First-principles data

DFT (r2SCAN) predicts that ScMg2Au3 in P-3m1 has a bulk elastic modulus of 100 GPa. DFT (r2SCAN) predicts that Fe4Rh3 in R-3m has a bulk elastic modulus of 201 GPa.